[DFT-r2SCAN] RuAl2 in I4/mmm, +2.25% uniaxial strain along [001]: lowest optical phonon at the zone centre (negative if imaginary) = 248.0 cm⁻¹
[DFT-r2SCAN] MgAgCl3 in R-3, +4.5% biaxial strain in the (0001) plane, other dimensions held: lowest optical phonon at the zone centre (negative if imaginary) = 23.36 cm⁻¹, mean electronic relative permittivity = 3.069, long-wavelength refractive index (mean over directions) = 1.752
[DFT-r2SCAN] Cd3STe2 in #36: lowest optical phonon at the zone centre (negative if imaginary) = 31.55 cm⁻¹, mean lattice thermal conductivity at 300 K = 3.852 W/(m K), mean lattice thermal conductivity at 300 K with a single isotope of each element = 3.904 W/(m K)
[DFT-r2SCAN] ordered Ga0.8Al0.2P0.2As0.8 in #160: lowest optical phonon at the zone centre (negative if imaginary) = 48.58 cm⁻¹
[DFT-r2SCAN] Na2AsF5 in #107: lowest optical phonon at the zone centre (negative if imaginary) = -110.8 cm⁻¹
[DFT-PBEsol] Mn2La2O3Se2 in #139: lowest optical phonon at the zone centre (negative if imaginary) = 50.13 cm⁻¹
[DFT-PBEsol] ScIn2GaN4 in P3m1: lowest optical phonon at the zone centre (negative if imaginary) = 64.65 cm⁻¹, mean lattice thermal conductivity at 300 K = 48.81 W/(m K), lattice thermal conductivity across the c axis at 300 K = 57.10 W/(m K), lattice thermal conductivity along the c axis at 300 K = 32.21 W/(m K), mean lattice thermal conductivity at 300 K with a single isotope of each element = 49.56 W/(m K)
[DFT-PBEsol] SnIrTe4 in #12: lowest optical phonon at the zone centre (negative if imaginary) = 56.51 cm⁻¹